Calculated properties

Neutral cadmium on the tellurium site (next to 1 Cd and 3 Mg) in Mg2Cd3Se3Te2 (space group Cm) (supercell of 30 atoms) was studied in TASK (remark: doubtful), where its net spin magnetic moment per cell equals 0.000 μB and its maximum site-projected spin moment equals 0.000 μB.

A neutral Zn vacancy (site 5 of 5) in Hg3Zn5S7Se (space group P3m1) (48-atom cell) was studied in r2SCAN+D3(BJ)-ATM (remark: doubtful: the moment doesn't fit the electron count, so bands are partly filled on this k-mesh), where its net spin magnetic moment per cell equals 0.732 μB and its maximum site-projected spin moment equals 0.124 μB.

Substitutional manganese on the niobium site in Nb3Te4 (space group P63/m) (on 1 of 18 sublattice sites) was studied in HSE12, where its net spin magnetic moment per cell equals 4.794 μB and its maximum site-projected spin moment equals 4.475 μB.

A neutral missing zinc atom (site 2 of 6) in MgZn6Se5Te2 (space group R3m) (supercell of 42 atoms) was studied in AM05 (remark: doubtful), where its net spin magnetic moment per cell equals 0.004 μB.

Within r²SCAN, a neutral missing sulfur atom in BaMgS2O8 (space group R-3) (supercell of 48 atoms) is found to have a net spin magnetic moment per cell of 6 μB and a maximum site-projected spin moment of 1.439 μB.

Cd substituting for La (6-fold site) in La4Ti3O12 (space group R-3) (1 in 8) was studied in r²SCAN, where its net spin magnetic moment per cell equals 1 μB and its maximum site-projected spin moment equals 0.075 μB.

Within r2SCAN+D3(BJ), neutral aluminum on the arsenic site (site 2 of 6) in InGaAl4As6 (space group P3m1) (supercell of 48 atoms) (remark: doubtful) is found to have a net spin magnetic moment per cell of 0.189 μB and a maximum site-projected spin moment of 0.030 μB.

Substitutional zirconium on the tantalum site in tantalum pentoxide (Ta2O5) (space group Pmmn) (with 12.5% zirconium) was studied in GGA-PBEsol (remark: doubtful: the moment doesn't fit the electron count, so bands are partly filled on this k-mesh), where its net spin magnetic moment per cell equals 0.728 μB and its maximum site-projected spin moment equals 0.135 μB.